## TaSSe, As substituting for S in a sheet, 1 in 12
PBEsol results
remark: doubtful
work function φ: 5.65 eV

## cubic LaYAgZn [F-43m, cubic], (110) surface plane, 10.3 Å film
HSE06 results
work function φ: 3.17 eV

## tetragonal HfZrMoZn [P4mm, tetragonal], (110) surface plane, 9.5 Å film
PBEsol results
work function φ: 4.43 eV

## HfRhSi, (100) film, about 13 Å thick
MS-PBEl results
work function φ: 2.90 eV

## Y5Bi4Te [I4/m], (110) surface, 13.9 Å film
r2SCAN results
work function φ: 3.54 eV

## tetragonal Nb4WMo5 [P4/mmm, tetragonal], (110) surface plane, 9.0 Å film
HSE06 results
work function φ: 4.44 eV

## Ti5Ru3, (110) surface slab, about 9 Å thick, with Fe for the outermost Ru
SOGGA results
work function φ: 4.12 eV

## tetragonal SrMg2AuGa [I4mm, tetragonal], (100) surface plane, 4.4 Å film
PBEsol results
work function φ: 3.07 eV

## tetragonal La5RuTe4 [I4/m, tetragonal], (001) surface plane, 6.4 Å film
PBEsol results
work function φ: 3.21 eV

## trigonal EuAl2Ge2 [P-3m1, trigonal], (11-20) surface plane, 6.3 Å film
HSE06 results
work function φ: 3.95 eV

## trigonal AuSnBi [P3m1, trigonal], (11-20) surface plane, 8.4 Å film
r2SCAN results
work function φ: 4.31 eV

## Sc3PdO, (100) film, about 9 Å thick (on the ordered crystal's own axes)
HSE06 results
work function φ: 2.92 eV

## rhombohedral PtNi3 [R-3m, rhombohedral], (11-20) surface plane, 6.5 Å film
BEEF-vdW results
work function φ: 4.96 eV

## hexagonal Sc3RhAl3Sn2 [P-62m, hexagonal], (10-10) surface plane, 6.0 Å film
HSE06 results
work function φ: 3.95 eV

## trigonal PdFeTe2 [P-3m1, trigonal], (11-20) surface plane, 8.0 Å film
r2SCAN+rVV10 results
work function φ: 4.89 eV

## cubic HfFeRhAl [F-43m, cubic], (110) surface plane, 10.8 Å film
LDA results
work function φ: 4.40 eV

## tetragonal Ta4PtNi [P4/mcc, tetragonal], (101) surface plane, 3.9 Å film
r2SCAN+rVV10 results
work function φ: 4.46 eV

## C14 TiCr2, (10-10) surface plane, 4.2 Å film
LDA results
work function φ: 3.79 eV

## orthorhombic Ti3Ir2NiInAl2 [Amm2, orthorhombic], (010) surface plane, 18.7 Å film
HSE12s results
work function φ: 4.30 eV

## tetragonal WMo2O6 [P42/mnm, tetragonal], (100) surface plane, 9.8 Å film
HSE06 results
work function φ: 6.30 eV

## hexagonal RhNi3 [P63/mmc, hexagonal], (10-10) surface plane, 8.8 Å film
TM results
work function φ: 4.95 eV

## hexagonal Sr2Mg6Sn3 [P-62m, hexagonal], (10-10) surface plane, 14.9 Å film
r2SCAN+rVV10 results
work function φ: 3.40 eV

## Ir4Co5, (110) film, about 11 Å thick ({100} on the underlying cubic axes), with Ru for the outermost Co
HSE06 results
remark: doubtful
work function φ: 5.23 eV

## Ge2SeTe, Li_Ge (3-fold site) in a sheet, 5.56% Li
PBEsol results
remark: doubtful
work function φ: 4.38 eV

## LaPdSb2, (100) surface slab, about 9 Å thick, with Sn for the outermost Sb
r2SCAN results
work function φ: 3.65 eV

## tetragonal CaMg2Cu4 [I4/mmm, tetragonal], (100) surface plane, 16.4 Å film
LDA results
work function φ: 4.35 eV

## cubic lutetium dodecaboride (LuB12) [Fm-3m, cubic], (001) surface plane, 3.7 Å film
HSE06 results
work function φ: 6.01 eV
measured: LuB12 (phase not stated): work function 4.3 eV (compact sample, effective value at 1900 K, thermionic emission)

## rhombohedral MnNiF6 [R-3, rhombohedral], (11-20) surface plane, 7.4 Å film
r2SCAN+rVV10 results
work function φ: 8.29 eV

## CaCuBi, (110) surface slab, about 9 Å thick, with Sr for the outermost Ca
PBEsol+D3(BJ) results
work function φ: 2.74 eV

## rhombohedral Sc4C2F [R-3m, rhombohedral], (11-20) surface plane, 6.6 Å film
r2SCAN results
work function φ: 3.06 eV

## InAlTe3 [R3m], sheet, 1 layer
optB88-vdW results
remark: doubtful
work function φ: 5.38 eV

## Ni8Te [I4/mmm], (001) surface, 3.6 Å film
r2SCAN results
work function φ: 4.70 eV